{"compound": "Au5Al3", "space_group": "Cmmm", "method": "DFT-HSE06", "density of states within about 0.2 eV of the Fermi energy [states/eV per atom]": 0.178}
{"compound": "BaAgAl₆", "space_group": "P4/mmm", "method": "DFT-PBEsol", "remark": "without LO-TO splitting", "highest phonon wavenumber at q = 0 (without LO–TO splitting) [1/cm]": 376}
{"compound": "Zr₃CuPtNiAl₃", "space_group": "P6̄", "method": "r2SCAN+rVV10", "calculated VBM–CBM gap [eV]": 0.0}
{"compound": "Li2LaAlO4", "space_group": "I-42m", "method": "DFT (LDA)", "average volume per atom [A^3/atom]": 11}
{"compound": "TiCu3", "space_group": "Pmmn", "system": "-1.5% uniaxial strain along [100]", "method": "DFT-PBEsol", "average volume per atom [A^3/atom]": 12}
{"compound": "TiNbRu₃Al", "space_group": "Amm2", "method": "DFT-PBEsol", "longitudinal sound velocity vl (polycrystalline) [km/s]": 6.617, "vt (polycrystal) [km/s]": 3.622, "elastic Debye temperature θD [K]": 495.4}
{"compound": "Mn₄Zn₃GaPb₄", "space_group": "Amm2", "method": "DFT-PBEsol", "remark": "not the ground state", "bulk modulus B0 [GPa]": 71}
{"compound": "MgZnCdS₃", "space_group": "P1", "method": "DFT-PBEsol", "lowest optical phonon frequency at Γ (imaginary shown as negative) [1/cm]": 52.71, "direction-averaged optical dielectric constant": 5.406, "directionally averaged long-wavelength refractive index": 2.325}
{"compound": "HfNb₄Mo", "space_group": "Amm2", "method": "DFT-r2SCAN", "average volume per atom [A^3/atom]": 18}
{"compound": "AgAl3Bi2Te2", "space_group": "P-4m2", "method": "PET-MAD-S 1.6 (machine-learned potential)", "lowest optical phonon frequency at Γ (imaginary shown as negative) [1/cm]": 34.67, "average lattice thermal conductivity at room temperature [W m-1 K-1]": 4.561, "lattice contribution to the thermal conductivity normal to the c axis at room temperature [W m-1 K-1]": 5.521, "c-axis κ_lat at room temperature [W m-1 K-1]": 2.639, "κl,avg (300 K, no isotope scattering) [W m-1 K-1]": 4.591}
{"compound": "GaSiIO₆", "space_group": "P312", "method": "RPA@r2SCAN", "ΔHf [eV per atom]": -1.3}
{"compound": "LiGaSi", "space_group": "P6₃/mmc", "method": "PET-MAD-S 1.6 (machine-learned potential)", "remark": "without LO-TO splitting", "highest phonon wavenumber at q = 0 (without LO–TO splitting) [1/cm]": 415}